bare W(110), full inhibitor layer of 1,3-dimethylimidazol-2-ylidene (bound by IMe → C5H7N2* + ½ H2), 1.48 nm² cell, 3.4 molecules per nm² by RPBE//r²SCAN+rVV10 (remark: r2SCAN+rVV10 missed its lab check on layers' densities and losses; the full layer is bonded otherwise than a lone molecule) → layer-averaged reaction energy per molecule -0.59 eV, re-adsorption reaction energy of the least strongly bound molecule 0.45 eV
β-Si3N4(0001) with surface group densities of 6.0 nm⁻² (OH) and 6.0 nm⁻² (NH), full inhibitor layer of (dimethylamino)trimethylsilane (bound by SiMe3(NMe2) + H* → SiC3H9* + C2H7N), lateral cell area 1.50 nm², 2.0 molecules per square nanometre by r²SCAN+rVV10 (remark: this method missed its lab check on layers' densities and losses; the slab has a lower form) → layer-averaged reaction energy per molecule -1.03 eV, re-adsorption reaction energy of the least strongly bound molecule -1.18 eV
α-cristobalite SiO2(101) with 4.9 single silanols per nm², full inhibitor layer of (dimethylamino)trimethylsilane (bound by SiMe3(NMe2) + H* → SiC3H9* + C2H7N), 1.63 nm² cell, 2.5 molecules per nm² by ωB97M-V//r²SCAN+rVV10 (remark: r2SCAN+rVV10 missed its lab check on layers' densities and losses) → layer-averaged reaction energy per molecule -1.02 eV, re-adsorption reaction energy of the least strongly bound molecule -1.02 eV
OH-terminated amorphous HfO2 (6.7 OH nm⁻²), full inhibitor layer of methanesulfonic acid (bound by MeSO3H + OH* → CH3SO3* + H2O), lateral cell area 1.19 nm², 4.2 molecules per square nanometre by rev-vdW-DF2//r²SCAN+rVV10 (remark: r2SCAN+rVV10 missed its lab check on layers' densities and losses; one patch of a glass that a learned potential made) → layer-averaged reaction energy per molecule -0.82 eV, re-adsorption reaction energy of the least strongly bound molecule -0.19 eV
clean Mo(110), full inhibitor layer of diethyl sulfide (bound by Et2S → C2H5S* + C2H5*), lateral cell area 1.54 nm², 2.6 molecules per square nanometre by rev-vdW-DF2//r²SCAN+rVV10 (remark: r2SCAN+rVV10 missed its lab check on layers' densities and losses) → layer-averaged reaction energy per molecule -3.16 eV, re-adsorption reaction energy of the least strongly bound molecule -2.90 eV
clean Pt(111), full inhibitor layer of butanal (bound by butanal → C4H7O* + ½ H2), lateral cell area 1.67 nm², 5.4 molecules per square nanometre by r²SCAN+rVV10 (remark: this method missed its lab check on layers' densities and losses) → layer-averaged reaction energy per molecule -1.27 eV, re-adsorption reaction energy of the least strongly bound molecule -0.96 eV
clean Cu(111), full inhibitor layer of 1-hexyne (bound by BuCCH → C6H9* + ½ H2), lateral cell area 1.48 nm², 6.1 molecules per square nanometre by optB88-vdW//r²SCAN+rVV10 (remark: r2SCAN+rVV10 missed its lab check on layers' densities and losses) → layer-averaged reaction energy per molecule -1.02 eV, re-adsorption reaction energy of the least strongly bound molecule -1.54 eV
OH-terminated amorphous Al2O3 (7.2 OH nm⁻²), full inhibitor layer of isopropanol (bound by iPrOH + OH* → C3H7O* + H2O), lateral cell area 1.11 nm², 3.6 molecules per square nanometre by rev-vdW-DF2//r²SCAN+rVV10 (remark: r2SCAN+rVV10 missed its lab check on layers' densities and losses; one patch of a glass that a learned potential made; the slab has a lower form) → layer-averaged reaction energy per molecule -0.21 eV, re-adsorption reaction energy of the least strongly bound molecule -0.13 eV
(2×1)-reconstructed Si(100) with each dimer capped by one NH2 and one H (NH2 groups all on the same side of the row), full inhibitor layer of butanethiol (bound by BuSH + NH2* → C4H9S* + NH3), lateral cell area 1.18 nm², 3.4 molecules per square nanometre by optB88-vdW//r²SCAN+rVV10 (remark: r2SCAN+rVV10 missed its lab check on layers' densities and losses; this layer may not form) → layer-averaged reaction energy per molecule -0.70 eV, re-adsorption reaction energy of the least strongly bound molecule -0.64 eV
clean Co(0001), full inhibitor layer of butylphosphonic acid (bound by BuPO3H2 → PC4H10O3* + ½ H2), lateral cell area 1.47 nm², 5.4 molecules per square nanometre by RPBE//r²SCAN+rVV10 (remark: r2SCAN+rVV10 missed its lab check on layers' densities and losses) → layer-averaged reaction energy per molecule 0.33 eV, re-adsorption reaction energy of the least strongly bound molecule 2.06 eV
bare Ru(0001), full inhibitor layer of (dimethylamino)trimethylsilane (bound by SiMe3(NMe2) → SiC5H14N* + ½ H2), 1.57 nm² cell, 1.9 molecules per nm² by rev-vdW-DF2//r²SCAN+rVV10 (remark: r2SCAN+rVV10 missed its lab check on layers' densities and losses) → layer-averaged reaction energy per molecule -1.14 eV, re-adsorption reaction energy of the least strongly bound molecule -0.98 eV
(0001)-oriented hexagonal La2O3 with a hydroxyl-terminated surface carrying 10.0 OH sites per nm², full inhibitor layer of aniline (bound by aniline + OH* → C6H6N* + H2O), lateral cell area 1.20 nm², 3.3 molecules per square nanometre by HSE06-D3(BJ)//r²SCAN+rVV10 (remark: r2SCAN+rVV10 missed its lab check on layers' densities and losses; sensitive to the site; the full layer is unfavourable at 200 °C and 100 Pa; the slab has a lower form) → layer-averaged reaction energy per molecule 0.14 eV, re-adsorption reaction energy of the least strongly bound molecule 0.49 eV